Relaxed structures from a DFT study of interstitial H near the interface of HfO2 on In-terminated InP(001)

They can include metastable forms and reference structures, such as a clean host or a free molecule. Learned potentials proposed many of the starting structures, and made any amorphous part.

A periodic cell (H5Hf80In96O182P80, net moment 1 μB), relaxed in HSE06:
443
Lattice="11.8136 11.8136 0 -11.8136 11.8136 0 -0.8021 0.7051 27.9106" pbc="T T T"
O 1.342 1.627 0.223
In -2.68 5.606 0.184
In -0.099 8.832 0.247
H -2.295 10.501 0.178
O 1.336 13.442 0.22
In -2.675 17.416 0.179
In -0.096 20.63 0.238
In -6.533 9.332 0.272
In 5.291 9.349 0.279
H 9.622 10.523 0.314
In -3.075 11.999 0.619
In 8.804 12.033 0.662
In -0.263 3.131 0.754
In -0.27 14.946 0.759
In -9.094 11.961 1.15
In 2.726 11.973 1.149
P -4.637 16.313 1.52
P 7.172 16.311 1.524
P 1.32 4.884 1.63
P -1.758 7.504 1.644
P 4.048 7.582 1.616
P -1.754 19.306 1.643
P 4.038 19.376 1.612
P 1.33 16.648 1.682
P -4.88 10.567 1.797
P 6.959 10.585 1.781
P -7.483 13.722 1.848
P 4.317 13.734 1.875
P 1.06 10.37 2.002
P 1.054 22.166 1.99
P -1.788 13.512 2.147
P -1.724 1.723 2.219
In 5.681 6.099 2.985
In 5.647 17.879 2.99
In 2.729 3.442 3.136
In -3.332 9.008 3.107
In 8.481 9.003 3.091
In -0.253 6.098 3.218
In 2.64 15.149 3.246
In -0.261 17.891 3.219
In 2.676 8.923 3.33
In 5.604 12.032 3.343
In 2.657 20.715 3.314
In -6.212 12.035 3.356
In -3.377 15.024 3.362
In 8.434 15.028 3.362
In -0.314 11.953 3.471
In 11.556 11.925 3.552
P -4.773 7.523 4.611
P 7.061 7.527 4.616
P -1.823 4.702 4.727
P 4.244 4.763 4.672
P -1.871 10.418 4.73
P 9.918 10.393 4.728
P -7.727 10.496 4.735
P 1.247 13.52 4.727
P -1.8 16.476 4.737
P 4.204 16.532 4.685
P 1.15 7.535 4.792
P 4.096 10.516 4.755
P -4.759 13.486 4.835
P 7.054 13.487 4.831
P 1.142 19.336 4.792
P 1.54 2.051 4.998
H 2.36 2.903 5.838
In -0.402 3.211 6.228
In -3.312 6.135 6.201
In 2.68 6.093 6.213
In -6.208 9.004 6.156
In -0.34 9.029 6.225
In 5.609 9.002 6.155
In 8.543 11.941 6.212
In -3.26 11.953 6.225
In 2.638 12.009 6.235
In -0.32 14.947 6.174
In -6.26 15.002 6.213
In 5.561 15.005 6.216
In -3.302 17.921 6.192
In 2.682 17.906 6.214
In -0.362 20.824 6.212
In -9.143 11.939 6.274
P 1.158 16.434 7.643
P 1.14 4.661 7.678
P -1.816 7.567 7.69
P 4.123 7.583 7.697
P -4.734 10.463 7.668
P 1.133 10.532 7.685
P 7.077 10.459 7.67
P -1.765 13.435 7.673
P 10.027 13.429 7.672
P -7.696 13.502 7.703
P 4.101 13.516 7.682
P -4.765 16.443 7.7
P 7.05 16.452 7.702
P -1.819 19.359 7.688
P 4.122 19.398 7.697
P 1.108 22.325 7.684
In 2.6 3.173 9.136
In -6.195 11.994 9.083
In 5.601 11.992 9.063
In -3.264 14.924 9.113
In 8.541 14.928 9.119
In 2.604 14.985 9.143
In -0.317 17.899 9.136
In -0.321 6.121 9.165
In 5.569 6.096 9.194
In -3.259 9.02 9.188
In 2.607 9.047 9.156
In -0.322 11.973 9.215
In 5.568 17.914 9.198
In -3.258 20.825 9.183
In 2.602 20.855 9.157
In -0.324 23.794 9.211
P -7.695 10.557 10.546
P 4.12 10.56 10.548
P 1.143 1.715 10.631
P -1.791 4.594 10.578
P -4.727 13.421 10.584
P 7.071 13.419 10.572
P 1.145 13.527 10.634
P -1.787 16.401 10.576
P 1.113 19.389 10.645
P 4.009 4.668 10.659
P -4.727 7.542 10.66
P 1.119 7.597 10.663
P -1.74 10.419 10.7
P 4.01 16.483 10.662
P -4.727 19.353 10.658
P -1.741 22.233 10.691
In -6.289 14.905 11.946
In 5.524 14.905 11.948
In -6.236 9.085 12.013
In 5.58 9.085 12.011
In 8.536 11.904 12.045
In -9.148 12.043 12.008
In 2.667 12.044 12.011
In -0.27 3.253 12.119
In -3.244 6.01 12.106
In -3.271 11.905 12.056
In -0.267 15.064 12.121
In -3.241 17.822 12.101
In 2.505 6.133 12.212
In 2.504 17.947 12.212
In -0.339 8.921 12.315
In -0.34 20.726 12.298
P -1.819 13.495 13.423
P 9.99 13.493 13.415
P -4.833 16.331 13.424
P 6.98 16.33 13.426
P -7.721 7.712 13.525
P 4.094 7.713 13.524
P -10.512 10.541 13.499
P 1.306 10.548 13.508
P -4.776 10.481 13.562
P 7.039 10.481 13.559
P -7.665 13.466 13.565
P 4.15 13.466 13.568
P -1.83 7.329 13.736
P -1.829 19.141 13.731
P 0.946 4.775 13.763
P 0.946 16.588 13.764
In -0.467 11.867 14.697
In -8.986 15.252 14.734
In 2.828 15.251 14.735
In -0.471 23.675 14.689
In -3.512 14.709 14.827
In 8.303 14.707 14.828
In -6.206 17.946 14.771
In 5.608 17.945 14.772
In -3.414 8.883 14.993
In -6.048 12.112 15.028
In 5.768 12.111 15.029
In -3.414 20.695 14.99
In -8.841 9.399 15.063
In 2.976 9.399 15.066
O -1.635 10.184 15.165
O -1.638 21.995 15.163
O 3.982 5.077 15.587
O 3.983 16.889 15.586
In -0.809 6.008 15.78
In -0.808 17.821 15.777
O -2.342 4.306 15.868
O -4.753 7.17 15.876
O -4.622 13.319 15.911
O 7.193 13.318 15.913
O -2.342 16.122 15.867
O -4.753 18.984 15.875
O -7.343 10.651 15.995
O 4.474 10.651 15.997
H 2.171 8.938 16.51
H 2.166 20.752 16.507
O -0.402 7.938 16.727
O -0.402 19.752 16.723
O -0.222 23.644 16.746
O -0.217 11.829 16.752
O -9.302 14.891 16.784
O 2.513 14.891 16.785
Hf -1.107 9.863 17.046
Hf -1.109 21.676 17.044
O 0.945 5.648 17.126
O -3.21 9.046 17.142
O 0.947 17.462 17.123
O -3.211 20.86 17.14
Hf 3.107 5.108 17.416
Hf 3.11 16.922 17.417
O -6.764 12.972 17.618
O 5.05 12.971 17.621
O -4.824 15.437 17.704
O 6.989 15.436 17.706
Hf -2.894 4.084 17.772
O -5.01 11.245 17.786
O 6.805 11.245 17.789
Hf -2.893 15.898 17.77
O 2.989 18.921 17.85
O -1.557 5.745 17.893
O 2.987 7.107 17.853
Hf -4.635 7.414 17.859
Hf -6.989 10.865 17.937
Hf 4.826 10.864 17.939
O -2.722 13.857 17.899
O 9.091 13.856 17.901
O -1.556 17.56 17.891
Hf -4.635 19.229 17.858
O -0.065 2.817 17.954
O -0.065 14.631 17.953
Hf -4.73 13.338 18.144
Hf 7.084 13.338 18.148
Hf 0.969 7.553 18.222
Hf -8.428 13.84 18.242
Hf 3.386 13.839 18.242
Hf 0.971 19.368 18.218
O -6.009 8.818 18.253
O 5.805 8.819 18.255
O 0.596 9.548 18.323
O -2.071 11.121 18.315
O 9.743 11.12 18.317
O -7.429 15.683 18.342
O 4.386 15.682 18.342
O 0.595 21.363 18.32
Hf -0.911 1.079 18.379
O -6.34 6.33 18.392
O -8.89 11.792 18.416
O 2.924 11.791 18.417
Hf -0.911 12.893 18.381
O -6.339 18.145 18.393
Hf 0.062 4.548 18.791
Hf 0.064 16.362 18.788
O -3.968 5.61 18.91
O -3.967 17.424 18.907
Hf -3.723 10.192 19.033
Hf 8.091 10.191 19.036
O 2.034 4.832 19.195
O 2.036 16.645 19.194
Hf -7.574 7.677 19.417
Hf 4.238 7.676 19.419
O -3.319 7.984 19.389
Hf -5.833 16.38 19.436
Hf 5.98 16.379 19.44
O -3.318 19.799 19.388
O -7.837 9.787 19.53
O 3.976 9.787 19.532
O -1.896 4.16 19.593
O -11.384 11.891 19.61
O 0.43 11.891 19.61
O -1.894 15.974 19.59
Hf -9.955 10.448 19.67
Hf 1.859 10.447 19.672
O -5.529 14.403 19.843
O 6.286 14.403 19.847
O -0.223 6.848 19.856
O 2.13 8.193 19.942
O -4.109 12.279 19.889
O 7.705 12.279 19.893
O -0.22 18.662 19.852
O 2.131 20.007 19.938
Hf -2.306 6.326 19.991
Hf -2.303 18.141 19.986
O -8.737 14.286 20.159
O 3.078 14.284 20.159
O -1.425 1.494 20.512
O 4.132 5.612 20.518
O -1.425 13.307 20.511
O 4.136 17.421 20.519
O -5.025 9.823 20.637
O 6.788 9.826 20.639
O -2.337 10.15 20.614
O -2.338 21.963 20.616
O -6.815 12.116 20.699
O 5 12.117 20.704
O 0.303 4.06 20.777
O 0.305 15.873 20.773
Hf 2.307 4.299 21.156
Hf 2.309 16.112 21.153
O 0.54 9.899 21.344
Hf -0.866 11.475 21.257
O 0.54 21.713 21.341
Hf -0.868 23.289 21.256
O -6.973 7.999 21.37
O 4.839 8 21.372
Hf -6.852 10.219 21.432
Hf 4.959 10.218 21.435
Hf -5.059 13.223 21.406
Hf 6.755 13.223 21.411
Hf -1.579 3.297 21.465
O -8.989 11.098 21.491
O 2.825 11.097 21.494
Hf -1.578 15.111 21.462
O -5.324 16.824 21.474
O 6.491 16.82 21.478
O -2.516 5.228 21.718
Hf 1 7.801 21.721
O -2.514 17.045 21.713
Hf 1.002 19.614 21.717
Hf -8.432 13.078 21.774
Hf 3.384 13.079 21.777
O -3.579 14.569 22.042
Hf -3.613 9.908 22.138
Hf 8.199 9.911 22.14
O 8.236 14.567 22.05
O -9.839 14.498 22.319
O 1.978 14.5 22.32
Hf -6.807 17.946 22.328
Hf 5.009 17.945 22.328
O 1.826 5.978 22.357
O 1.83 17.792 22.353
O -3.617 7.992 22.525
O -6.808 13.927 22.54
O 5.006 13.927 22.545
O -3.619 19.808 22.526
O -5.086 11.421 22.62
O 6.729 11.424 22.627
O -11.388 12.267 22.617
O 0.429 12.268 22.615
O -0.449 7.724 22.949
O -2.135 11.197 22.852
O 9.678 11.201 22.852
O -0.449 19.535 22.941
O 2.304 8.765 22.972
O 2.305 20.579 22.968
O -7.888 16.349 23.1
O 3.928 16.35 23.102
O -0.62 3.377 23.237
Hf -3.95 4.617 23.162
O -0.614 15.19 23.231
Hf -3.949 16.438 23.153
Hf -10.194 10.687 23.261
Hf 1.619 10.688 23.263
O -7.175 10.181 23.421
O 4.638 10.181 23.425
O -9.094 12.562 23.753
O 2.721 12.562 23.755
Hf 0.749 2.069 23.906
O -5.296 6.059 23.857
Hf 0.753 13.883 23.906
O -5.297 17.877 23.853
O 4.029 6.803 24.125
O 4.031 18.616 24.125
O -2.732 5.95 24.318
O -3.782 9.855 24.285
O 8.032 9.857 24.287
O -0.056 10.024 24.316
O -5.241 15.087 24.346
O -2.729 17.768 24.315
O -0.056 21.834 24.312
Hf 2.216 5.675 24.401
Hf -7.185 14.824 24.418
Hf 4.625 14.825 24.424
O 6.571 15.082 24.359
Hf 2.219 17.486 24.396
Hf -3.772 7.754 24.499
Hf -3.771 19.569 24.499
O -2.843 3.451 24.599
Hf -5.569 10.903 24.622
Hf 6.245 10.903 24.628
O -2.84 15.27 24.578
O 2.161 3.597 24.681
O 2.175 15.407 24.684
O -0.984 0.91 24.761
O 0.173 5.903 24.82
O -5.822 8.462 24.791
O 5.991 8.465 24.794
Hf -8.074 8.804 24.782
Hf 3.738 8.805 24.788
Hf -1.932 10.801 24.824
O -0.978 12.72 24.756
O 0.176 17.712 24.809
Hf -1.93 22.612 24.824
Hf -0.112 8.045 24.917
O -6.608 12.72 24.935
O 5.206 12.722 24.944
Hf -0.112 19.852 24.909
O -9.35 10.37 25.113
O 2.462 10.371 25.115
Hf -1.396 4.684 25.207
Hf -1.394 16.497 25.201
O 1.959 7.606 25.263
O 7.95 12.045 25.297
O -3.861 12.051 25.271
O 1.96 19.419 25.256
O -2.016 8.579 25.394
O -2.014 20.393 25.39
Hf -3.967 13.976 25.615
Hf 7.84 13.972 25.635
Hf -6.32 6.544 25.709
Hf -6.32 18.359 25.708
Hf -8.424 12.092 25.773
Hf 3.387 12.092 25.776
O -0.088 3.231 25.87
O -10.389 13.043 25.909
O 1.427 13.045 25.91
O -0.08 15.045 25.857
O -6.827 16.425 25.982
O 4.984 16.426 25.99
O -6.981 10.44 26.116
O 4.83 10.439 26.118
O -4.473 6.872 26.402
O -8.103 14.206 26.388
O 3.712 14.206 26.402
O -4.471 18.683 26.399
Hf -0.611 1.2 26.647
O 4.158 7.748 26.634
O -7.656 7.754 26.633
Hf -0.615 13.022 26.642
O 2.232 5.238 26.681
Hf -9.966 15.094 26.66
Hf 1.847 15.095 26.663
O 2.226 17.054 26.678
O -1.149 11.08 26.776
O -1.143 22.884 26.768
O 9.418 13.845 26.996
O -2.396 13.856 26.967
O 0.234 8.222 27.075
O 0.224 20.003 27.067
O -2.018 5.056 27.161
O -2.011 16.868 27.154
O -5.066 14.075 27.306
O 6.761 14.083 27.335
In 2.037 7.187 27.486
In 2.036 18.995 27.48
O -8.689 11.613 27.751
O 3.12 11.615 27.753
In -6.674 15.288 27.816
In 5.136 15.281 27.828

A periodic cell (H5Hf80In96O182P80, charge -1), relaxed in HSE06:
443
Lattice="11.8136 11.8136 0 -11.8136 11.8136 0 -0.8021 0.7051 27.9106" pbc="T T T"
H -2.372 10.517 0.079
H 9.471 10.51 0.106
O 1.333 1.628 0.221
In -2.681 5.624 0.197
O 1.332 13.436 0.224
In -2.679 17.421 0.188
In -0.097 20.644 0.249
In -0.094 8.832 0.258
In -6.525 9.347 0.288
In 5.277 9.349 0.282
In -3.117 11.988 0.636
In 8.714 11.992 0.623
In -0.29 3.13 0.76
In -0.296 14.929 0.768
In -9.085 11.965 1.151
In 2.72 11.965 1.163
P -4.619 16.298 1.516
P 7.166 16.314 1.52
P 4.025 7.592 1.606
P -1.756 19.319 1.644
P 4.034 19.384 1.615
P 1.304 4.842 1.659
P -1.747 7.507 1.664
P 1.319 16.637 1.671
P -4.895 10.573 1.845
P 6.931 10.565 1.815
P -7.497 13.725 1.861
P 4.31 13.736 1.872
P 1.061 10.357 2.02
P 1.054 22.185 2.001
P 10.014 13.501 2.143
P -1.817 13.499 2.157
In 5.664 6.081 2.926
In 5.642 17.88 2.993
In -3.328 9.007 3.127
In 8.484 9.003 3.121
In 2.637 3.346 3.205
In 2.629 15.145 3.246
In -0.26 17.89 3.213
In -0.225 6.107 3.254
In 2.665 20.73 3.329
In 2.642 8.876 3.374
In 5.587 12.039 3.359
In -6.202 12.081 3.406
In -3.419 14.991 3.407
In 8.431 15.023 3.36
In -0.33 11.942 3.474
In 11.504 11.962 3.478
P 4.225 4.742 4.556
P -4.771 7.508 4.615
P 7.046 7.508 4.603
P 1.253 1.719 4.721
P -1.806 4.667 4.718
P -1.874 10.412 4.75
P 9.948 10.421 4.731
P -7.729 10.508 4.744
P 4.08 10.514 4.746
P 1.238 13.514 4.723
P -1.797 16.47 4.717
P 4.197 16.528 4.683
P 7.053 13.485 4.836
P 1.141 19.339 4.788
P 1.218 7.441 4.878
P -4.846 13.564 4.936
In 5.616 9.021 6.141
In -0.343 3.132 6.165
In -3.298 6.105 6.191
In -6.211 9.005 6.153
In -0.312 8.988 6.196
In -9.192 11.983 6.229
In -3.295 11.982 6.197
In 2.628 12 6.236
In 8.556 11.954 6.227
In -0.326 14.947 6.17
In 5.557 15.003 6.218
In -3.279 17.927 6.178
In 2.679 17.907 6.214
In -0.342 20.839 6.226
In 2.856 5.929 6.366
In -6.43 15.187 6.378
H 4.081 4.603 7.503
P 1.155 16.432 7.641
P 1.076 4.613 7.654
P -1.822 7.56 7.675
P 4.147 7.658 7.715
P -4.725 10.452 7.657
P 1.119 10.526 7.679
P 7.089 10.462 7.665
P -7.73 13.429 7.695
P -1.765 13.425 7.663
P 10.045 13.429 7.673
P 4.095 13.51 7.68
P 7.05 16.444 7.702
P -4.688 16.471 7.721
P -1.811 19.373 7.68
P 4.121 19.395 7.697
P 1.119 22.336 7.69
In 2.648 3.217 9.067
In -0.351 6.088 9.138
In 5.537 6.067 9.145
In -6.211 11.955 9.064
In 5.599 11.983 9.058
In -3.243 14.915 9.114
In 8.55 14.92 9.113
In 2.599 14.98 9.142
In -0.322 17.899 9.131
In -3.258 9.011 9.174
In 2.598 9.065 9.158
In -0.328 11.968 9.203
In 5.569 17.91 9.194
In -3.264 20.815 9.189
In 2.603 20.859 9.155
In -0.312 23.8 9.225
P -1.801 4.583 10.591
P 1.11 7.571 10.637
P -7.698 10.544 10.562
P 4.119 10.565 10.557
P -4.745 13.413 10.56
P 7.071 13.412 10.568
P 1.14 13.521 10.633
P -10.644 13.552 10.608
P -1.779 16.399 10.585
P -4.74 19.337 10.644
P 1.113 19.385 10.642
P 4.006 4.671 10.676
P -4.726 7.538 10.659
P -1.745 10.415 10.692
P 4.009 16.478 10.66
P -1.739 22.228 10.69
In -6.291 14.903 11.939
In 5.526 14.898 11.943
In -6.236 9.075 12.016
In 5.586 9.073 12
In -3.283 11.906 12.036
In 8.537 11.897 12.042
In 2.666 12.045 12.014
In -9.158 12.054 11.996
In -0.257 3.237 12.107
In -3.249 6.004 12.108
In -0.265 15.061 12.124
In -3.248 17.829 12.089
In 2.501 6.129 12.209
In 2.503 17.943 12.209
In -0.337 8.905 12.288
In -0.34 20.722 12.294
P -1.824 13.487 13.415
P 9.993 13.487 13.411
P -4.829 16.326 13.419
P 6.976 16.323 13.428
P -7.722 7.704 13.529
P 4.092 7.713 13.52
P -10.509 10.54 13.495
P 1.302 10.537 13.5
P -4.775 10.479 13.559
P 7.038 10.475 13.557
P -7.666 13.463 13.565
P 4.151 13.466 13.571
P -1.831 7.327 13.732
P -1.829 19.136 13.731
P 0.939 4.77 13.765
P 0.95 16.584 13.769
In -0.471 11.857 14.687
In 2.832 15.25 14.738
In -8.985 15.252 14.73
In -0.47 23.67 14.685
In -3.511 14.705 14.823
In 8.307 14.699 14.822
In -6.205 17.943 14.759
In 5.608 17.941 14.772
In -3.413 8.881 14.988
In -6.047 12.112 15.021
In 5.772 12.106 15.023
In -3.412 20.691 14.986
In -8.842 9.4 15.06
In 2.977 9.397 15.062
O -1.638 10.18 15.168
O -1.638 21.992 15.166
O 3.986 5.076 15.587
O 3.985 16.886 15.593
In -0.799 6.002 15.768
In -0.804 17.819 15.773
O -2.341 4.3 15.863
O -4.753 7.167 15.876
O -4.622 13.316 15.912
O 7.193 13.315 15.914
O -2.338 16.115 15.867
O -4.755 18.98 15.874
O -7.341 10.65 15.996
O 4.473 10.652 15.998
H 2.175 8.943 16.511
H 2.171 20.752 16.508
O -0.398 7.937 16.724
O -0.221 11.827 16.747
O -0.401 19.75 16.726
O -0.222 23.64 16.745
O -9.297 14.892 16.785
O 2.514 14.89 16.79
Hf -1.108 9.859 17.046
Hf -1.109 21.673 17.044
O 0.952 5.648 17.124
O -3.211 9.044 17.142
O 0.95 17.461 17.126
O -3.211 20.857 17.14
Hf 3.113 5.108 17.415
Hf 3.11 16.922 17.419
O -6.763 12.971 17.623
O 5.052 12.971 17.626
O -4.822 15.435 17.706
O 6.991 15.435 17.706
Hf -2.891 4.082 17.765
O -5.008 11.243 17.789
O 6.806 11.243 17.79
Hf -2.89 15.895 17.768
O -1.551 5.742 17.885
O 2.991 7.108 17.853
Hf -4.632 7.416 17.857
Hf -6.987 10.864 17.936
Hf 4.827 10.864 17.938
O -2.72 13.854 17.901
O 9.094 13.855 17.899
O -1.553 17.557 17.89
O 2.991 18.921 17.853
Hf -4.634 19.228 17.855
O -0.059 2.812 17.953
O -0.062 14.628 17.955
Hf -4.728 13.337 18.145
Hf 7.086 13.336 18.146
Hf 0.973 7.553 18.219
Hf -8.427 13.84 18.243
Hf 3.387 13.838 18.246
Hf 0.972 19.367 18.22
O -6.007 8.818 18.255
O 5.806 8.818 18.255
O 0.596 9.548 18.324
O -2.069 11.117 18.318
O 9.743 11.117 18.317
O -7.426 15.682 18.344
O 4.387 15.682 18.346
O 0.597 21.362 18.323
Hf -0.909 1.075 18.376
O -6.338 6.331 18.394
O -8.89 11.792 18.416
O 2.924 11.791 18.418
Hf -0.909 12.889 18.378
O -6.338 18.144 18.394
Hf 0.067 4.545 18.785
Hf 0.066 16.36 18.789
O -3.964 5.61 18.902
O -3.965 17.423 18.904
Hf -3.722 10.19 19.037
Hf 8.091 10.188 19.036
O 2.038 4.83 19.194
O 2.037 16.645 19.197
Hf -7.573 7.677 19.42
Hf 4.24 7.676 19.42
O -3.315 7.984 19.389
Hf -5.83 16.38 19.437
Hf 5.984 16.38 19.436
O -3.317 19.797 19.388
O -7.835 9.788 19.531
O 3.978 9.787 19.533
O -1.892 4.159 19.586
O -11.383 11.89 19.609
O 0.43 11.89 19.611
O -1.893 15.972 19.59
Hf -9.953 10.448 19.671
Hf 1.86 10.446 19.673
O -5.528 14.404 19.845
O 6.286 14.403 19.846
O -0.22 6.847 19.851
O 2.131 8.193 19.942
O -4.109 12.28 19.892
O 7.705 12.279 19.893
O -0.22 18.662 19.853
O 2.132 20.007 19.942
Hf -2.299 6.324 19.982
Hf -2.301 18.139 19.983
O -8.736 14.285 20.16
O 3.077 14.285 20.162
O -1.425 1.492 20.509
O 4.133 5.613 20.521
O -1.424 13.306 20.512
O 4.133 17.428 20.52
O -5.024 9.824 20.64
O 6.789 9.823 20.64
O -2.339 10.151 20.619
O -2.338 21.963 20.618
O -6.814 12.118 20.703
O 4.999 12.117 20.703
O 0.306 4.06 20.772
O 0.306 15.874 20.774
Hf 2.308 4.301 21.155
Hf 2.31 16.114 21.158
O 0.541 9.899 21.344
Hf -0.866 11.475 21.259
O 0.541 21.713 21.343
Hf -0.866 23.289 21.256
O -6.973 8.002 21.373
O 4.839 8.002 21.374
Hf -6.852 10.221 21.435
Hf 4.961 10.22 21.436
Hf -5.058 13.227 21.409
Hf 6.754 13.226 21.409
Hf -1.578 3.295 21.46
O -8.987 11.098 21.493
O 2.826 11.097 21.495
Hf -1.577 15.109 21.463
O -5.321 16.827 21.474
O 6.493 16.828 21.473
O -2.512 5.233 21.71
Hf 1.004 7.801 21.724
O -2.512 17.047 21.713
Hf 1.004 19.616 21.722
Hf -8.429 13.08 21.778
Hf 3.383 13.079 21.779
O -3.578 14.572 22.043
O 8.235 14.572 22.042
Hf -3.615 9.913 22.144
Hf 8.199 9.912 22.143
O -9.834 14.501 22.32
O 1.98 14.501 22.322
Hf -6.806 17.946 22.331
Hf 5.009 17.947 22.33
O 1.826 5.978 22.359
O 1.826 17.792 22.358
O -3.622 7.999 22.532
O -6.805 13.93 22.543
O 5.007 13.928 22.543
O -3.619 19.812 22.532
O -5.086 11.425 22.621
O 6.726 11.423 22.622
O -11.386 12.267 22.613
O 0.428 12.267 22.616
O -0.446 7.728 22.95
O -2.131 11.195 22.856
O 9.681 11.197 22.853
O -0.446 19.542 22.949
O 2.304 8.766 22.974
O 2.307 20.58 22.971
O -7.884 16.35 23.102
O 3.928 16.35 23.097
O -0.613 3.368 23.222
Hf -3.946 4.628 23.154
O -0.611 15.184 23.226
Hf -3.945 16.442 23.156
Hf -10.193 10.689 23.263
Hf 1.62 10.689 23.266
O -7.171 10.183 23.425
O 4.639 10.183 23.426
O -9.097 12.56 23.753
O 2.717 12.561 23.755
Hf 0.752 2.071 23.906
O -5.296 6.062 23.855
Hf 0.753 13.884 23.909
O -5.296 17.877 23.855
O 4.028 6.804 24.127
O 4.028 18.615 24.126
O -2.73 5.961 24.316
O -3.787 9.863 24.294
O 8.03 9.863 24.293
O -0.055 10.027 24.323
O 6.574 15.092 24.348
O -2.728 17.774 24.319
O -0.054 21.84 24.32
Hf 2.215 5.676 24.408
Hf -7.182 14.83 24.427
Hf 4.628 14.83 24.424
O -5.236 15.09 24.353
Hf 2.217 17.488 24.404
Hf -3.774 7.76 24.505
Hf -3.772 19.574 24.506
O -2.837 3.465 24.577
Hf -5.57 10.918 24.626
Hf 6.243 10.912 24.626
O -2.834 15.28 24.576
O 2.17 3.597 24.684
O 2.176 15.41 24.686
O -0.976 0.908 24.758
O 0.17 5.905 24.821
O -5.826 8.458 24.792
O 5.99 8.464 24.793
Hf -8.071 8.804 24.789
Hf 3.74 8.804 24.793
Hf -1.933 10.805 24.831
O -0.977 12.72 24.76
O 0.173 17.718 24.818
Hf -1.93 22.62 24.827
Hf -0.112 8.047 24.919
O -6.616 12.724 24.935
O 5.199 12.726 24.937
Hf -0.111 19.861 24.917
O -9.346 10.371 25.114
O 2.465 10.372 25.118
Hf -1.402 4.694 25.219
Hf -1.396 16.506 25.216
O 1.958 7.609 25.267
O -3.859 12.07 25.255
O 7.951 12.067 25.26
O 1.959 19.422 25.263
O -2.017 8.585 25.393
O -2.014 20.399 25.395
Hf -3.956 13.988 25.626
Hf 7.849 13.987 25.621
Hf -6.319 6.545 25.712
Hf -6.319 18.359 25.712
Hf -8.428 12.095 25.777
Hf 3.386 12.097 25.779
O -0.082 3.238 25.857
O -10.388 13.048 25.911
O 1.426 13.049 25.911
O -0.077 15.05 25.855
O -6.83 16.425 25.984
O 4.983 16.425 25.982
O -6.974 10.445 26.124
O 4.834 10.446 26.122
O -4.472 6.875 26.406
O -8.104 14.207 26.395
O 3.71 14.209 26.401
O -4.47 18.687 26.402
Hf -0.616 1.214 26.647
O -7.655 7.75 26.634
O 4.162 7.75 26.633
Hf -0.616 13.025 26.648
O 2.228 5.243 26.675
Hf -9.969 15.095 26.667
Hf 1.844 15.095 26.668
O 2.227 17.056 26.678
O -1.154 11.084 26.787
O -1.151 22.898 26.78
O -2.383 13.884 26.969
O 9.423 13.874 26.964
O 0.223 8.215 27.076
O 0.23 20.026 27.077
O -2.03 5.067 27.158
O -2.013 16.877 27.16
O -5.074 14.072 27.306
O 6.74 14.078 27.307
In 2.026 7.182 27.496
In 2.035 18.997 27.488
O -8.699 11.604 27.748
O 3.118 11.625 27.754
In -6.68 15.289 27.829
In 5.13 15.289 27.827
